## tetragonal BaMn3S4 (No. 122)
DFT-r2SCAN results
magnetization M: 0.6 Bohr magnetons per atom